Simulation summary

Sr₂PbO₄ (strontium orthoplumbate) (P2₁/m), keeping the Sr₂GeO₄ lattice by r²SCAN => frequency of the lowest Γ-point optical mode (negative values denote imaginary frequencies) -154.6 cm-1, average ε_∞ 3.847, n_avg (long-wavelength limit, mean over directions) 1.961
Ni3Si (Pm-3m), +1% uniaxial strain along [110] by HSE03 => frequency of the lowest Γ-point optical mode (negative values denote imaginary frequencies) 199.1 cm-1
ordered Ta₀.₅Nb₀.₅C (P-6) by GGA-PBEsol => frequency of the lowest Γ-point optical mode (negative values denote imaginary frequencies) 99.14 cm-1
rock salt cadmium oxide, biaxially strained by -2.25% in the (110) plane by optB88-vdW => frequency of the lowest Γ-point optical mode (negative values denote imaginary frequencies) 235.7 cm-1
CdCuOS (P4/nmm), -0.75% biaxial strain in the (100) plane by HSE06 => frequency of the lowest Γ-point optical mode (negative values denote imaginary frequencies) -125.0 cm-1
AlBiF₆ (R-3), keeping the BiGaF₆ lattice by GGA-PBEsol => frequency of the lowest Γ-point optical mode (negative values denote imaginary frequencies) 87.44 cm-1, average ε_∞ 2.392, n_avg (long-wavelength limit, mean over directions) 1.547, refractive index difference n_e − n_o 0.018
L12 AgPt₃, uniaxial [001] strain of -1.6% by EAM (force field) => frequency of the lowest Γ-point optical mode (negative values denote imaginary frequencies) 99.86 cm-1
Pt₃Ta₂ (I4/mmm) by r²SCAN => frequency of the lowest Γ-point optical mode (negative values denote imaginary frequencies) 63.17 cm-1
MoN₆Zr₅ (P-6m2) by SevenNet-l3i5 (machine-learned potential) => frequency of the lowest Γ-point optical mode (negative values denote imaginary frequencies) 73.08 cm-1
Ru₂VZn (P4/mmm) by LDA (remark: doubtful: the differences between the cells may be largely numerical noise or rounding) => frequency of the lowest Γ-point optical mode (negative values denote imaginary frequencies) 49.24 cm-1
NNbTa (P4/nmm) by LDA => frequency of the lowest Γ-point optical mode (negative values denote imaginary frequencies) 102.0 cm-1
D03 triiron aluminide, biaxially strained by +1.2% in the (111) plane by MEAM (force field) => frequency of the lowest Γ-point optical mode (negative values denote imaginary frequencies) 222.3 cm-1
H₂SeSr₂ (I4/mmm), shear strain of +6.75% between the [110] and [001] directions by r²SCAN => frequency of the lowest Γ-point optical mode (negative values denote imaginary frequencies) 80.19 cm-1, average ε_∞ 4.556, n_avg (long-wavelength limit, mean over directions) 2.134
CuO (P42/mmc), -0.8% uniaxial strain along [100] by PET-MAD-S 1.6 (machine-learned potential) => frequency of the lowest Γ-point optical mode (negative values denote imaginary frequencies) 169.2 cm-1
GaAlNP (R3m), at 4 GPa by r²SCAN => frequency of the lowest Γ-point optical mode (negative values denote imaginary frequencies) 114.7 cm-1
MgCu2GeTe4 (I-42m), +1.5% biaxial strain in the (001) plane by GGA-PBEsol => frequency of the lowest Γ-point optical mode (negative values denote imaginary frequencies) 42.99 cm-1